Calculated properties

ZnPtBa (P6_3/mmc), neutral vacancy on the Ba sublattice (V_Ba), 24-atom cell, from the pure elements by PET-OMAD-S (machine-learned potential) -> defect formation enthalpy ΔHf 3.07 eV
W4C3 (R-3m), neutral native W interstitial (W_i), 28-atom cell, C-rich by SevenNet-l3i5 (machine-learned potential) -> defect formation enthalpy ΔHf 8.93 eV
Cu2YCaGe2 (P-3m1), neutral antisite Y on the Cu sublattice (Y_Cu), 24-atom cell, from the pure elements by r2SCAN+SOC (remark: doubtful: it includes the strain energy of another functional's geometry) -> defect formation enthalpy ΔHf 0.91 eV
dichlorobis(hydrazine)manganese(II) (MnN4H8Cl2) (C2/m), neutral vacancy on the Cl sublattice (V_Cl), 45-atom cell, from the pure elements by PET-OMat-S (machine-learned potential) -> defect formation enthalpy ΔHf 3.04 eV
RhAuCu4 (F-43m), neutral Rh vacancy, 24-atom cell, from the pure elements by DFT (r2SCAN) -> defect formation enthalpy ΔHf 0.96 eV
InZr4Te8 (R-3m), neutral interstitial N (N_i), 26-atom cell, from the pure elements by DFT-LDA (remark: doubtful: it includes the strain energy of another functional's geometry) -> defect formation enthalpy ΔHf -0.64 eV
NpAs2 (P4/nmm), neutral As vacancy (5-fold site), 24-atom cell, Np-rich by MACE-MPA-0 (machine-learned potential) -> defect formation enthalpy ΔHf 1.04 eV
BiZnMg, neutral antisite Mg on the Bi sublattice (Mg_Bi) in a sheet, 24-atom cell, from the pure elements by WC (remark: doubtful: it includes the strain energy of another functional's geometry) -> defect formation enthalpy ΔHf 1.00 eV
AuTi4SbN2 (P-6m2), neutral vacancy on the N sublattice (V_N), 32-atom cell, from the pure elements by optB86b-vdW (remark: doubtful: it includes the strain energy of another functional's geometry) -> defect formation enthalpy ΔHf 4.19 eV
ZrSc3O (Pm-3m), neutral native Sc interstitial (Sc_i), 35-atom cell, from the pure elements by DFT (r2SCAN) -> defect formation enthalpy ΔHf 3.43 eV
Ag3Ca4Ge (R-3m), neutral antisite Ag on the Ge sublattice (Ag_Ge), 32-atom cell, from the pure elements by MACE-MPA-0 (machine-learned potential) -> defect formation enthalpy ΔHf 0.69 eV
ordered Sc2AsSe0.5S0.5 (P2/m), neutral interstitial N (N_i), 32-atom cell, from the pure elements by DFT-LDA (remark: doubtful: it includes the strain energy of another functional's geometry) -> defect formation enthalpy ΔHf -0.11 eV
ordered TiPtGe0.25Si0.75 (I-42m), neutral antisite Pt on the Ti sublattice (Pt_Ti) (site 2 of 2), 24-atom cell, from the pure elements by r2SCAN+D3(BJ) -> defect formation enthalpy ΔHf 4.51 eV
ScSbSe2Te (P1), neutral vacancy on the Sc sublattice (V_Sc) (next to 3 Se and 3 Te), 40-atom cell, from the pure elements by DFT-LDA (remark: doubtful: it includes the strain energy of another functional's geometry) -> defect formation enthalpy ΔHf 5.29 eV
Ga3ZnCo4 (P4/mmm), neutral vacancy on the Co sublattice (V_Co) (next to 4 Ga and 4 Zn), 32-atom cell, from the pure elements by DFT (r2SCAN) (remark: doubtful: it includes the strain energy of another functional's geometry) -> defect formation enthalpy ΔHf 0.18 eV
Ag4PdSr (F-43m), neutral vacancy on the Ag sublattice (V_Ag), 24-atom cell, from the pure elements by hybrid DFT (HSE06) (remark: doubtful: it includes the strain energy of another functional's geometry) -> defect formation enthalpy ΔHf 0.57 eV